Simulation summary

## CuHf2P3 (P-4m2)
HSE06 results
bulk elastic modulus: 136 GPa